DFT results

When a proton bound to O at the 180° domain wall on (11-20) in R3c LiNbO3 (the Y wall, charge +1, defect at (0.625, 0.875, 0.25) of the non-polar parent's rhombohedral cell, one defect per 82 Å² of wall) is calculated with PBEsol on r2SCAN+rVV10 geometries (remark: not checked against measurements), the barrier for the same area of wall without the defect is 0.172 eV.

When the reaction AsH2C(CH3)3(g) → AsHC(CH3)3* + H* (dissociative adsorption) at the two atoms of one dimer (bare Si and bare Si) on Cl-terminated Si(001)-2×1 (except at the reaction site) (2.36 nm² cell) is calculated with HSE06-D3(BJ)//r2SCAN+rVV10 (remark: its k-points omit Γ, so the gap may be too wide), the computed gap of the thin slab with its surface states (before the step) is 1.56 eV, the highest occupied level of the slab (before the step, relative to vacuum) is -6.31 eV, the lowest unoccupied level of the slab (before the step, relative to vacuum) is -4.75 eV, the computed gap of the thin slab with its surface states (at the transition state) is 1.67 eV and the computed gap of the thin slab with its surface states (with the products adsorbed) is 2.28 eV.